Calculated properties

Q: What does PET-OMAD-S (machine-learned potential) give for a (100) slab of calcium pernitride (CaN2) (I4/mmm) (7.2-Å-thick slab)?
A: The surface energy is 0.63 J/m2.

Q: What does r2SCAN give for D019 MoCo3(0001) (8.2-Å-thick slab) (remark: doubtful: it includes the strain energy of another functional's geometry)?
A: The surface energy is 2.69 J/m2.

Q: What does r2SCAN give for the (001) surface of Sr2CuO4 (I4/mmm) (12.2 Å film)?
A: The surface energy is 0.62 J/m2.

Task: estimate the PBEsol result for TaVO5(010) (P2_1/m) (9.3-Å-thick slab).
Answer: surface energy 0.71 J/m2

Q: What does MACE-MPA-0 (machine-learned potential) give for the (100) surface of Mg3F2Br4 (I4/mmm) (15.7 Å film)?
A: The surface energy is 0.05 J/m2.

Task: estimate the PBE+D4 result for GaBP2(11-20) (P3m1) (5.2-Å-thick slab) (remark: doubtful: it includes the strain energy of another functional's geometry).
Answer: surface energy 0.95 J/m2

Q: What does PBE give for the (10-10) surface of MnPdGe (P-62m) (16.0 Å film) (remark: doubtful: it includes the strain energy of another functional's geometry)?
A: The surface energy is 1.20 J/m2.

Q: What does PET-OMAD-S (machine-learned potential) give for NbAsP(100) (C2/m) (11.9-Å-thick slab)?
A: The surface energy is 2.21 J/m2.